Computed values

compound, case, theory, remark, "defect level +2/0 below EC (positive = below the CBM), with each charge state at its minimum-energy site [eV]"
vacant O site in low-density amorphous InGaZnO4 (mass density 4.75 g/cm³), realization no. 6 of the 168-atom cell, DFT (r2SCAN), a learned potential made the glass; not checked against measurements; the RPA puts such levels lower in energy, -0.02